At the AM05 level, Os incorporated on the Fe sublattice (Os$_\text{Fe}$) (13-fold site) in Fe$_{5}$Al$_{8}$ (I$\bar{4}$3m, cubic) (1 in every 10 substituted) (remark: doubtful) shows a net magnetic moment of the simulation cell (spin only) of 14.34 Bohr magnetons.
At the SCAN+rVV10 level, Mn incorporated on the Ru sublattice (Mn$_\text{Ru}$) in Mg$_{2}$RuH$_{4}$ (Cmcm, orthorhombic) (1 in every 8 substituted) shows a net magnetic moment of the simulation cell (spin only) of 1 Bohr magnetons and a largest local magnetic moment (spin contribution) of 0.959 Bohr magnetons.
According to PBEsol, Mn substituting for Fe in CuFeCl3Br (P1) (1 in 4) has a net magnetic moment of the simulation cell (spin only) of 1 Bohr magnetons and a largest local magnetic moment (spin contribution) of 3.562 Bohr magnetons.
According to PBEsol, a neutral vacancy on the Ga sublattice (V$_\text{Ga}$) (site 1 of 3) in Ga$_{7}$N$_{3}$As$_{4}$ (R3, rhombohedral) (cell size N$_{atoms}$ = 42) (remark: doubtful) has a net magnetic moment of the simulation cell (spin only) of 0.317 Bohr magnetons and a largest local magnetic moment (spin contribution) of 0.059 Bohr magnetons.
At the PBEsol level, Se substituting for Br (4-fold site) in Cs2Li3Br5 (C2/m) (1 in 15) shows a net magnetic moment of the simulation cell (spin only) of 1 Bohr magnetons and a largest local magnetic moment (spin contribution) of 0.304 Bohr magnetons.
At the r2SCAN level, a neutral As interstitial in In3GaAs3Sb (P1) (32-atom cell) shows a net magnetic moment of the simulation cell (spin only) of 1.007 Bohr magnetons and a largest local magnetic moment (spin contribution) of 0.214 Bohr magnetons.
At the HSE06 level, the neutral Mn vacancy (VMn) in Rb3MnH5 (I4/mcm, tetragonal) (supercell of 36 atoms) (remark: not the ground state) shows a net magnetic moment of the simulation cell (spin only) of 13 Bohr magnetons and a largest local magnetic moment (spin contribution) of 3.826 Bohr magnetons.
At the r2SCAN+rVV10 level, Li incorporated on the Pb sublattice (Li$_\text{Pb}$) in scrutinyite (PbO$_{2}$) (1 in every 8 substituted) shows a net magnetic moment of the simulation cell (spin only) of 3.031 Bohr magnetons and a largest local magnetic moment (spin contribution) of 0.809 Bohr magnetons.
At the r2SCAN+D3(BJ) level, a neutral W-on-Hf antisite (W$_\text{Hf}$) in Hf$_{2}$WIrO$_{8}$ (Cmmm, orthorhombic) (cell size N$_{atoms}$ = 24) shows a net magnetic moment of the simulation cell (spin only) of 2 Bohr magnetons and a largest local magnetic moment (spin contribution) of 0.904 Bohr magnetons.
At the HSE06 level, Gd incorporated on the Zr sublattice (Gd$_\text{Zr}$) in c-Zr$_{3}$N$_{4}$ (I$\bar{4}$3d, cubic) (1 in every 12 substituted) (remark: doubtful) shows a net magnetic moment of the simulation cell (spin only) of 6.75 Bohr magnetons and a largest local magnetic moment (spin contribution) of 6.928 Bohr magnetons.
At the r2SCAN level, Hg incorporated on the Zn sublattice (Hg$_\text{Zn}$) in ZnBi$_{2}$MnO$_{6}$ (R3, rhombohedral) (1 in every 4 substituted) shows a net magnetic moment of the simulation cell (spin only) of 12 Bohr magnetons and a largest local magnetic moment (spin contribution) of 2.618 Bohr magnetons.
According to MS-PBEl, F substituting for O in AlNbO4 (F-43m) (1 in 16) has a net magnetic moment of the simulation cell (spin only) of 1 Bohr magnetons.
According to vdW-DF2, Pb incorporated on the Cd sublattice (Pb$_\text{Cd}$) in Cu$_{2}$CdSnTe$_{4}$ (I$\bar{4}$2m, tetragonal) (1 in every 4 substituted) has a net magnetic moment of the simulation cell (spin only) of 0.012 Bohr magnetons and a largest local magnetic moment (spin contribution) of 0.001 Bohr magnetons.
According to PBEsol, Ga incorporated on the Mg sublattice (Ga$_\text{Mg}$) in wurtz-stannite MgCu$_{2}$SiS$_{4}$ (1 in every 4 substituted) has a net magnetic moment of the simulation cell (spin only) of 0.926 Bohr magnetons and a largest local magnetic moment (spin contribution) of 0.207 Bohr magnetons.
At the AM05 level, Ru incorporated on the Ag sublattice (Ru$_\text{Ag}$) in orthorhombic AgAlO$_{2}$ (1 in every 8 substituted) (remark: doubtful: the moment doesn't fit the electron count, so bands are partly filled on this k-mesh) shows a net magnetic moment of the simulation cell (spin only) of 3.447 Bohr magnetons and a largest local magnetic moment (spin contribution) of 2.678 Bohr magnetons.
According to WC, a neutral vacancy on the Ca sublattice (V$_\text{Ca}$) in CaNi$_{2}$P$_{2}$O$_{8}$ (R$\bar{3}$, rhombohedral) (cell size N$_{atoms}$ = 52) (remark: doubtful: the moment doesn't fit the electron count, so bands are partly filled on this k-mesh) has a net magnetic moment of the simulation cell (spin only) of 1.791 Bohr magnetons and a largest local magnetic moment (spin contribution) of 1.646 Bohr magnetons.